Computed values

- BaSrGe4As4 (space group P2/m): LDA heat of formation -0.45 eV/atom